clean Al(110) surface, recoil ejection of Al from the surface, θ = 0° kick along the outward normal to Al, 5.462 eV, anchored by 11 Al-Al bonds, 1.28 Å below the highest atom, 0.90 nm² cell, 0 K, single trajectory; r2SCAN molecular dynamics; upward displacement of the Al atom at 65.33 fs: 3.58 angstrom; upward displacement of the Al atom at 75.57 fs: 4.02 angstrom; upward displacement of the Al atom at 89.58 fs: 4.56 angstrom; upward displacement of the Al atom at 106.39 fs: 5.09 angstrom; upward displacement of the Al atom at 123.64 fs: 5.53 angstrom